DFT results

InGaZnO<sub>4</sub> in the amorphous phase, O atom (bonded to 3 Ga; to 1 In and 3 Ga without the defect; 2.79 Å from the defect) at an O vacancy (charge +2; the missing O was bonded to 1 In, 1 Ga and 1 Zn; nearest metals Ga at 2.3 Å, In at 2.5 Å, Zn at 2.7 Å, Ga at 2.7 Å and Ga at 3.2 Å); DFT-r2SCAN (remark: not checked against measurements; a learned potential made the glass; without the cell's charged background, about 0.2 eV higher per unit of positive charge; with the core hole its sign may differ); O 1s XPS binding energy shift (initial-state approximation) referenced to the mean of all O sites in the defect-free film: 0.42 eV; O 1s binding energy shift in the initial-state approximation, relative to the same atom without the defect: 0.23 eV